First-principles data

formula; space group; system; method; result; expt.
Hf2TiVO8; Pmmm; Ta substituting for Hf (site 1 of 2), 1 in 6; DFT-PBEsol; "lattice constant a 3.083 Å; lattice constant b 6.591 Å; lattice constant c 6.617 Å; mean distance from the doped site to its 6 nearest neighbours 1.986 Å; change in volume per atom -0.313 %"; -
Ag3AsO4; No. 218; -; DFT-r2SCAN; lattice constant a 6.139 Å; a = 6.132 Å (H2_1, 90 K, diffraction)